In8Pd2Ni3 (Cmmm) was studied in r2SCAN meta-GGA, where its In 5p orbital occupancy per atom equals 2.1 and its centre of gravity of the occupied In 5p states with respect to the Fermi energy equals -3.56 eV.

Within r2SCAN meta-GGA, Au2NiAl (P4mm) is found to have an Au 5d orbital occupancy per atom of 9.7, a centre of gravity of the occupied Au 5d states with respect to the Fermi energy of -4.90 eV, a Ni 3d orbital occupancy per atom of 9.0, a centre of gravity of the occupied Ni 3d states with respect to the Fermi energy of -1.73 eV, an Al 3p orbital occupancy per atom of 2.5 and a centre of gravity of the occupied Al 3p states with respect to the Fermi energy of -4.75 eV.

Ni9Sn2S2 (I-4m2) was studied in r2SCAN meta-GGA, where its Ni 3d orbital occupancy per atom equals 8.9, its centre of gravity of the occupied Ni 3d states with respect to the Fermi energy equals -2.01 eV, its Sn 5s orbital occupancy per atom equals 1.4, its centre of gravity of the occupied Sn 5s states with respect to the Fermi energy equals -8.84 eV, its Sn 5p orbital occupancy per atom equals 3.0 and its centre of gravity of the occupied Sn 5p states with respect to the Fermi energy equals -4.68 eV.

Ir3TaLa2 (R-3m) was studied in r2SCAN meta-GGA, where its La 5d orbital occupancy per atom equals 2.3, its centre of gravity of the occupied La 5d states with respect to the Fermi energy equals -2.81 eV, its La 4f orbital occupancy per atom equals 0.2, its centre of gravity of the occupied La 4f states with respect to the Fermi energy equals -2.04 eV, its Ta 5d orbital occupancy per atom equals 3.9 and its centre of gravity of the occupied Ta 5d states with respect to the Fermi energy equals -2.76 eV.

Within r2SCAN meta-GGA, RbNbO(P2O7) (P21/c) is found to have an O 2p orbital occupancy per atom of 5.0 and a mean energy of the filled oxygen 2p states measured from the valence band edge of -2.48 eV.

LaCa3Te4 (I4/mmm) was studied in r2SCAN+rVV10, where its La 5d orbital occupancy per atom equals 2.3, its La 4f orbital occupancy per atom equals 0.2, its centre of gravity of the occupied La 4f states with respect to the Fermi energy equals -2.92 eV, its Te 5s orbital occupancy per atom equals 1.8, its centre of gravity of the occupied Te 5s states with respect to the Fermi energy equals -12.26 eV and its Te 5p orbital occupancy per atom equals 5.1.

Within r2SCAN+U+rVV10, C12H18Fe3N4O18 (P-1) is found to have a C 2p orbital occupancy per atom of 2.0, a mean energy of the filled carbon 2p states measured from the valence band edge of -6.82 eV, an O 2p orbital occupancy per atom of 4.9 and a mean energy of the filled oxygen 2p states measured from the valence band edge of -5.26 eV.

Rb2CaSnO4 (I-4) was studied in r2SCAN meta-GGA, where its Rb 4p orbital occupancy per atom equals 6.0, its mean energy of the filled rubidium 4p states measured from the valence band edge equals -9.27 eV, its Sn 5s orbital occupancy per atom equals 0.9, its mean energy of the filled tin 5s states measured from the valence band edge equals -7.18 eV, its Sn 5p orbital occupancy per atom equals 1.0 and its mean energy of the filled tin 5p states measured from the valence band edge equals -2.05 eV.

AuCuRhMg (F-43m) was studied in r2SCAN meta-GGA, where its Rh 4d orbital occupancy per atom equals 8.8, its centre of gravity of the occupied Rh 4d states with respect to the Fermi energy equals -1.80 eV, its Cu 3d orbital occupancy per atom equals 9.8, its centre of gravity of the occupied Cu 3d states with respect to the Fermi energy equals -2.32 eV, its Au 5d orbital occupancy per atom equals 9.8 and its centre of gravity of the occupied Au 5d states with respect to the Fermi energy equals -5.10 eV.

Within r2SCAN+rVV10, RhCo3Se8 (C2/m) is found to have a Co 3d orbital occupancy per atom of 7.7, a centre of gravity of the occupied Co 3d states with respect to the Fermi energy of -1.67 eV, a Rh 4d orbital occupancy per atom of 7.9, a centre of gravity of the occupied Rh 4d states with respect to the Fermi energy of -2.72 eV, a Se 4p orbital occupancy per atom of 4.3 and a centre of gravity of the occupied Se 4p states with respect to the Fermi energy of -3.43 eV.

Within r2SCAN meta-GGA, PdGdSb2 (P4/nmm) is found to have a Gd 5d orbital occupancy per atom of 2.2, a centre of gravity of the occupied Gd 5d states with respect to the Fermi energy of -2.73 eV, a Gd 4f orbital occupancy per atom of 7.1, a centre of gravity of the occupied Gd 4f states with respect to the Fermi energy of -5.70 eV, a Pd 4d orbital occupancy per atom of 9.4 and a centre of gravity of the occupied Pd 4d states with respect to the Fermi energy of -3.30 eV.

Ge11Si18As3 (P1) was studied in r2SCAN meta-GGA, where its As 4s orbital occupancy per atom equals 1.6, its centre of gravity of the occupied As 4s states with respect to the Fermi energy equals -12.11 eV, its As 4p orbital occupancy per atom equals 3.4 and its centre of gravity of the occupied As 4p states with respect to the Fermi energy equals -4.63 eV.